When InGaZnO4 (R3m) with Ce on 11.1% of the In sites (1.4×10²¹ cm⁻³) (crystal with Ga and Zn in separate layers, periodic array of neutral dopants, at the undoped r2SCAN lattice, no spin-orbit coupling) is calculated with TASK on r2SCAN geometries (remark: the same calculation in HSE06 missed its lab check; dopant states pin the Fermi level, so the carrier count is an estimate), the optical effective mass along c (undoped host with as many electrons in rigid bands) is 0.366 m_e and the optical effective mass perpendicular to c (undoped host with as many electrons in rigid bands) is 0.357 m_e.